First-principles data

Task: estimate the r2SCAN+U result for monoclinic CuGeO3 (P2_1/c).
Answer: density 5.98 g/cm³ and energy above competing phases 61 meV/atom
Experimentally, CuGeO3 (Pmma) has a density of 5.11 g/cm³.

Task: estimate the linear response in r2SCAN result for cubic Tm4PtAl (F-43m).
Answer: electron-phonon coupling λ 0.62

Task: estimate the DFT-r2SCAN result for tetragonal Nb3Tc4Ga2 (I4/mmm).
Answer: bulk modulus 226 GPa

Task: estimate the DFT-r2SCAN result for Au2InGaTe4 (Pccm).
Answer: shear modulus 11 GPa and Young's modulus 27 GPa

Task: estimate the HSEsol result for monoclinic ordered RhGe0.5Si0.5Te (P2_1).
Answer: net magnetic moment 0.00 μB/atom

Task: estimate the DD-r2SCANH result for CaV4O11 (C2/m).
Answer: excess of the least direct gap over the band gap by DD-r2SCANH 0.05 eV

Task: estimate the DFT-r2SCAN result for monoclinic Nb2O5 (C2).
Answer: net magnetic moment 0.00 μB/atom

Task: estimate the DFT-HSE06 result for trigonal KAlSn5 (P3_121).
Answer: calculated least direct gap 1.02 eV

Q: What does r2SCAN+rVV10 give for orthorhombic K2ReN3 (Cmcm)?
A: The net magnetic moment is 0.00 μB/atom.

Task: estimate the r2SCAN+rVV10 result for WC-type MoN (P-6m2).
Answer: formation energy -0.48 eV/atom
Experimentally, MoN (phase not stated) has a formation enthalpy of -17 kcal/mol.

Q: What does r2SCAN+rVV10 give for monoclinic VTeCl3OF4 (Cm)?
A: The net magnetic moment is 0.00 μB/atom.

Q: What does r2SCAN+rVV10 give for cubic Ag3P (I-43d) (no spin)?
A: The density is 8.07 g/cm³ and the cohesive energy is 3.17 eV/atom.

Task: estimate the G₀W₀@r2SCAN, with spin-orbit coupling where it matters, at 300 K result for hexagonal KNbSe2 (P-6m2).
Answer: density-of-states mass of the electrons by G0W0 3.06 mₑ

Q: What does Boltzmann equation in the hybrid HSE06 give for Mg2ZnV2O8 (I-4) (temperature: 200)?
A: The mean lattice thermal conductivity at 200 K by the Boltzmann equation in HSE06 is 1.37 W/(m K), the lattice thermal conductivity in its worst direction at 200 K by the Boltzmann equation in HSE06 is 0.93 W/(m K), the ratio of the best direction's lattice thermal conductivity to the worst's at 200 K by the Boltzmann equation in HSE06 is 1.71, the mean width of the phonons, as a share of their frequency, at 200 K by the Boltzmann equation in HSE06 is 3.45 % and the share of the lattice thermal conductivity that is tunnelling between modes at 200 K by the Boltzmann equation in HSE06 is 48.95 %.

Task: estimate the DFT-r2SCAN result for the (121) surface of MnGa2S4 (I-4).
Answer: surface energy 0.59 J/m2

Task: estimate the Boltzmann equation in r2SCAN result for rhombohedral NaIO3 (R3c) (temperature: 300).
Answer: mean lattice thermal conductivity in r2SCAN at 300 K 1.19 W/(m K), lattice thermal conductivity in its worst direction at 300 K by the Boltzmann equation in r2SCAN 1.18 W/(m K), ratio of the best direction's lattice thermal conductivity to the worst's at 300 K by the Boltzmann equation in r2SCAN 1.03, mean width of the phonons, as a share of their frequency, at 300 K by the Boltzmann equation in r2SCAN 6.60 % and share of the lattice thermal conductivity that is tunnelling between modes at 300 K by the Boltzmann equation in r2SCAN 23.00 %

Q: What does DFT-r2SCAN give for cubic ordered Mg0.5Cd0.5Ag3 (111) (Fm-3m)?
A: The surface energy is 0.90 J/m2.

Q: What does r2SCAN+rVV10 give for rhombohedral RhIrSe3 (R-3)?
A: The energy above competing phases is 30 meV/atom.

Task: estimate the DFT-r2SCAN result for tetragonal Zr3Al2 (P4/mbm).
Answer: density 5.30 g/cm³, cohesive energy 5.29 eV/atom and states at Fermi level 0.971 per eV per atom
Experimentally, Zr3Al2 (P42/mnm) has a density of 5.34 g/cm³ (X-ray density).

Q: What does DFT-r2SCAN give for the (101) surface of SrLaNiO4 (I4mm)?
A: The surface energy is 1.21 J/m2.

Task: estimate the r2SCAN+rVV10 result for 2H-NbTe2.
Answer: formation energy -0.54 eV/atom

Q: What does phonons at Γ and the response to a field (r2SCAN) give for MgTe (R-3m) (temperature: 900, bands: hse06, carriers: electrons, doping: 19)?
A: The static permittivity, as AMSET was given it is 20.1 and the polar phonon's effective energy is 31 meV.

Task: estimate the phonons alone in r2SCAN, at 300 K result for monoclinic Hf3C2O (C2/m).
Answer: mean free path of electrons at 300 K in r2SCAN 7.2 nm

Q: What does DFT-r2SCAN give for InNbS2 (P-6m2)?
A: The shear modulus is 33 GPa and the Young's modulus is 83 GPa.

Task: estimate the DFT-r2SCAN result for trigonal ordered Mg0.5Zn0.5O (10-10) (P3m1).
Answer: surface energy 1.31 J/m2

Q: What does DFT-r2SCAN give for cubic Ba2PtTiO6 (211) (Fm-3m)?
A: The ionization energy is 5.06 eV.

Task: estimate the DFT-r2SCAN result for tetragonal ZrSiO4 (100) (I4_1/amd).
Answer: surface energy 1.08 J/m2

Task: estimate the r2SCAN+rVV10 result for Ca2CdSb2 (Pm).
Answer: formation energy -0.94 eV/atom

Q: What does DFT-r2SCAN give for hexagonal Li2AlNbO4 (P6_3/mmc)?
A: The volume is 8.9 Å³/atom.

Task: estimate the DFT-r2SCAN result for rhombohedral ScInSe2 (R-3m).
Answer: density 5.17 g/cm³, energy above competing phases 39 meV/atom and cohesive energy 4.23 eV/atom

Task: estimate the DFT-r2SCAN result for the (01-18) surface of Mg4O (R-3m).
Answer: work function 3.40 eV

Task: estimate the r2SCAN+rVV10 result for orthorhombic ordered HgSb0.5As0.5 (Pca2_1).
Answer: net magnetic moment 0.00 μB/atom